Computed values

NbTaTi (I4mm), (100) surface, film thickness 6.5 Å | GGA-PBEsol (remark: doubtful: the cells may differ in a second way, such as a distortion that only some of them made, so their differences needn't come from the stated change) | DOS near EF (about ±0.2 eV) 1.200 states/eV per atom